DFT results

* bare Mo(110) slab, reaction MoOCl4 → MoOCl4* (between the inhibitors) at a full inhibitor layer of butanal (bound by butanal → C4H7O* + ½ H2; 5.9 per nm²), less one molecule per cell,, 1.54 nm² periodic slab model: optB88-vdW//r2SCAN+rVV10 (remark: not checked against measurements; the adsorbed precursor is ionized, so this holds only at about one per cell; the top may be a constrained point on the way into the layer) activation energy from the adsorbed state 0.74 eV
* SiCl(CH3)2 adsorbed on W(110): rev-vdW-DF2 (remark: this method missed its lab check; some starts fell apart, so it may be short-lived) formation energy w.r.t. CH4(g) + SiH4(g) + HCl(g) + H2(g) -2.04 eV
* Si(100)-(2×1):Cl with one Cl on each dimer atom, etch step Cl2(g) → Cl (held as an anion, near the surface but with no covalent bond to it) + Cl (on a further Si and a further Si), with the surface's Si-Si parted (the first reaction of Cl2 near the Si-Si back bond of (*Si)SiCl3; once the site has reacted with 2 Cl2), in-plane supercell area: 1.18 nm2: r2SCAN+rVV10 (remark: includes the strain of a crowded layer) r‡(Cl-Cl), bond cleaved in the reaction 2.16 Å, lower limit of the imaginary vibrational frequency at the transition state 127 cm-1
* amorphous ternary oxide containing indium and gallium in a mole ratio of 1 to 2, O atom (bonded to 3 In and 1 Ga; 2.90 Å from the defect) at interstitial H (charge +1; as a hydroxyl; nearest metals Ga at 2.3 Å, In at 2.5 Å, Ga at 2.7 Å, Ga at 2.8 Å and In at 3.1 Å): LAK on r2SCAN geometries (remark: such values missed their lab check; a learned potential made the glass) ¹⁷O quadrupolar coupling constant C_Q -1.90 MHz
* Hf in place of one Si atom 4.2 Å below the Si-terminated MnP-type RhSi(011) surface, axes b < a < c: rev-vdW-DF2 (remark: a whole plane shifted sideways, so it may depend on the slab's size) h_Hf above the clean-surface top atomic plane -4.24 Å, off-site displacement of Hf 0.59 Å, shortest d(Hf–Rh) 2.50 Å, shortest d(Hf–Si) 2.86 Å, net Bader charge of Hf 1.56 e, largest atomic displacement in the host lattice 0.67 Å
* H2O adsorbed on hydroxylated monoclinic ZrO2(-111), with 2.3 terminal OH, 2.3 bridging OH and 2.3 H2O per nm², coverage 0.75 per nm², intact: RPBE-D3//r2SCAN+rVV10 (remark: not checked against measurements) energy of adsorption, negative when adsorption is favorable -0.77 eV
* AlCl3 adsorbed on Ru(0001)-(2×2)-O with 0.25 ML O in hcp hollows, undissociated, 0.99 molecules/nm²: vdW-DF2 (remark: not checked against measurements; counts from the monomer, though the vapour can be largely dimers) energy of adsorption, negative when adsorption is favorable -1.96 eV
* 1,2,4-triazole adsorbed on β-Si3N4(0001) with 6.0 NH2 and 6.0 NH per nm², coverage 0.67 per nm², intact: r2SCAN+rVV10 shortest hydrogen bond (N-H···N), adsorbate H to acceptor 1.78 Å, largest change in d(N–H) from the free to the adsorbed molecule 0.038 Å, largest change in d(C–N) from the free to the adsorbed molecule -0.008 Å, maximum change in N–N bond length upon adsorption 0.002 Å
* transition state of the gas-phase ligand exchange Ru(C2H5)Cp(CO)2 + AlCl3 → RuCpCl(CO)2 + Al(C2H5)Cl2, reaction path with spin multiplicity 1: ωB97X-D3(BJ) absolute value of the imaginary frequency 170 cm-1, Hirshfeld partial charge summed over the first reactant's atoms 0.45 e
* wurtzite-type Al0.75Sc0.25N with gallium substituted on 8.33% of the cation sites, single-domain (0001) epitaxial film, +3% biaxial strain, alloy modeled by one Al32Sc12Ga4N48 SQS: r2SCAN+rVV10 clamped-ion contribution to the piezoelectric constant e33 -0.34 C m⁻², internal-strain part of the piezoelectric stress constant e33 3.39 C m⁻², clamped-ion C33 349 GPa
* V_OH defect (one H inside an O vacancy) in a-In-Ga-Zn-O with In:Ga:Zn = 3:2:1, q = 0, H–Zn = 1.77 Å, H–In = 2.19 Å, nearest O at 2.54 Å from H: r2SCAN meta-GGA (remark: a learned potential made the glass) H Bader charge -0.42 e
* an O vacancy in amorphous In-Ga-Zn oxide (In:Ga:Zn = 3:1:2), 168-atom sample no. 4: HSE06 (relaxed in HSE06) + transition-state theory with r2SCAN prefactors (remark: a learned potential made the glass; not checked against measurements; corrected for the glass's own relaxation) effective activation energy of defect diffusion, charge state +2, 100 to 400 °C 1.75 eV, log10 of the diffusion pre-exponential factor D0 in cm²/s, charge state +2, 100 to 400 °C -0.4